DFT results

r²SCAN run on AgScPaS4 [Imma] finished: S 3p PDOS per atom integrated over occupied states = 4.7, occupied S 3p band center relative to the valence band maximum = -3.81 eV
r2SCAN+rVV10 run on Y2MnFeCl2 [P3m1] finished: Cl 3p PDOS per atom integrated over occupied states = 5.4, E_F-referenced center of mass of the occupied Cl 3p partial DOS = -5.45 eV
r2SCAN+rVV10 run on Ca2EuAsCl3 [P4/mmm] finished: Eu 5d PDOS per atom integrated over occupied states = 1.3, E_F-referenced center of mass of the occupied Eu 5d partial DOS = -4.88 eV, Eu 4f PDOS per atom integrated over occupied states = 6.9, E_F-referenced center of mass of the occupied Eu 4f partial DOS = -0.27 eV, As 4s PDOS per atom integrated over occupied states = 1.6, E_F-referenced center of mass of the occupied As 4s partial DOS = -10.80 eV
r2SCAN+rVV10 run on Cs3Rb3CaCl8 [R-3m] finished: Cs 5p PDOS per atom integrated over occupied states = 6.0, occupied Cs 5p band center relative to the valence band maximum = -5.85 eV, Rb 4p PDOS per atom integrated over occupied states = 6.0, occupied Rb 4p band center relative to the valence band maximum = -8.19 eV, Cl 3p PDOS per atom integrated over occupied states = 5.8, occupied Cl 3p band center relative to the valence band maximum = -0.45 eV
r²SCAN run on KMgH9C2O10 [P-1] finished: K 3p PDOS per atom integrated over occupied states = 6.0, occupied K 3p band center relative to the valence band maximum = -11.36 eV, H 1s PDOS per atom integrated over occupied states = 0.4, occupied H 1s band center relative to the valence band maximum = -7.15 eV, C 2p PDOS per atom integrated over occupied states = 1.4, occupied C 2p band center relative to the valence band maximum = -5.55 eV
r²SCAN run on Co3Ge [Pm-3m] finished: Co 3d PDOS per atom integrated over occupied states = 7.8, E_F-referenced center of mass of the occupied Co 3d partial DOS = -2.78 eV, Ge 4s PDOS per atom integrated over occupied states = 1.5, E_F-referenced center of mass of the occupied Ge 4s partial DOS = -10.16 eV, Ge 4p PDOS per atom integrated over occupied states = 3.2, E_F-referenced center of mass of the occupied Ge 4p partial DOS = -4.97 eV
r²SCAN run on Rb3IrH6 [Fm-3m] finished: Rb 4p PDOS per atom integrated over occupied states = 6.0, occupied Rb 4p band center relative to the valence band maximum = -10.78 eV, Ir 5d PDOS per atom integrated over occupied states = 8.2, occupied Ir 5d band center relative to the valence band maximum = -0.93 eV, H 1s PDOS per atom integrated over occupied states = 1.3, occupied H 1s band center relative to the valence band maximum = -2.30 eV
r2SCAN+rVV10 run on Na3Tl3SnCl8 [R-3m] finished: Cl 3p PDOS per atom integrated over occupied states = 5.6, occupied Cl 3p band center relative to the valence band maximum = -2.47 eV
r²SCAN run on LiAgTcF6 [P-31c] finished: Ag 4d PDOS per atom integrated over occupied states = 9.9, occupied Ag 4d band center relative to the valence band maximum = -0.79 eV, Tc 4d PDOS per atom integrated over occupied states = 4.5, occupied Tc 4d band center relative to the valence band maximum = -3.61 eV, F 2p PDOS per atom integrated over occupied states = 5.6, occupied F 2p band center relative to the valence band maximum = -4.58 eV
r2SCAN+U run on Co2P3O10 [C2/c] finished: Co 3d PDOS per atom integrated over occupied states = 7.0, occupied Co 3d band center relative to the valence band maximum = -3.88 eV, P 3p PDOS per atom integrated over occupied states = 1.1, occupied P 3p band center relative to the valence band maximum = -6.49 eV, O 2p PDOS per atom integrated over occupied states = 5.1, occupied O 2p band center relative to the valence band maximum = -4.03 eV
r²SCAN run on CuZn2MnSe4 [I-42m] finished: Se 4p PDOS per atom integrated over occupied states = 5.0, E_F-referenced center of mass of the occupied Se 4p partial DOS = -2.93 eV
r²SCAN run on AgGa2Al6 [C2/c] finished: Al 3p PDOS per atom integrated over occupied states = 2.0, E_F-referenced center of mass of the occupied Al 3p partial DOS = -4.29 eV